First-principles data

Formula  Theory  Remark  log10 k_b (s⁻¹ per site, unit coverages) at 300 °C
MoO2F2* + B* -> MoO2F* + BF* on Mo (110)  harmonic transition-state theory on RPBE//rev-vdW-DF2  the barrier may be too low, as DFT didn't follow the whole path  1.4
the reaction RuH2(PF3)2* → RuH(PF3)2* + H* on Ru(0001)  harmonic transition-state theory on optB88-vdW//rev-vdW-DF2  the same calculation in rev-vdW-DF2 missed its lab check on barriers; a bond is so stretched that an adsorbate may be little more than its pieces; a ligand is bound by another atom than usual  10.9
reaction Ti(CH3)Cl3* + Si* → Ti(CH3)Cl2* + SiCl* on Si-terminated C54-TiSi2(111)  harmonic transition-state theory on RPBE//rev-vdW-DF2  a pose that displaces a surface atom is lower; the barrier may be too low, as DFT didn't follow the whole path  10.4